DFT results

compound	symmetry	case	theory	remark	result
ZrSnSi2O8	I-4	-	mBJ	doubtful	harmonic average of the effective mass of holes over crystal directions 2.037 m₀
BAsH5Br	Cmc2_1	-	HSE06+BSE	-	binding energy of the lowest Q = 0 exciton 1.485 eV; excitation energy of the lowest-lying bright excitonic state 4.573 eV; absorption edge at α = 10 μm⁻¹ 4.499 eV; reflectance (589 nm) 9.270 %; refractive index at a wavelength of 589 nm 1.875
La2Ni2Au	Cmmm	biaxially strained by -0.8% in the (001) plane	r²SCAN	-	maximum first-shell bond length around gold 2.740 angstrom; strain along the (001) plane normal 0.887 %
Ga2Al2SbAs3	P3m1	-	PBEsol+D3(BJ)	doubtful: it includes the strain energy of another functional's geometry	E_f -0.19 eV per atom